Calculated properties

Formula; Space group; Case; Method; Remark; Energy per atom referenced to the Pmmm-ordered phase with 17% unlike pairs [meV per atom]
CoNiPt2; Pmmm; Pmmm order with 50% unlike pairs; BEEF-vdW; doubtful: it includes the strain energy of another functional's geometry; -6.485